At the r²SCAN level, TaTiB<sub>4</sub> (Pmmm) (1/1 SL) shows an E<sub>f</sub> of -0.94 eV atom⁻¹.

According to HSE06, ZrIr (Cmcm) has an E<sub>f</sub> of -0.95 eV atom⁻¹.